Simulation summary

| Crystal | Symmetry | Theory | CBM effective mass [m_e] |
|---|---|---|---|
| Cs3TcO4 (cesium technetium oxide) | I-42m, tetragonal | HSE06 | 1.02 |
| Ba2YInAg2S2Se4 | C2/m, monoclinic | GGA-PBEsol | 0.18 |
| intermetallic Rb5CuBi2 | R-3m, rhombohedral | TASK | 0.25 |
| Mg2Hg2Zn3S7 (magnesium mercury zinc sulfide) | Cm, monoclinic | GGA-PBEsol | 0.16 |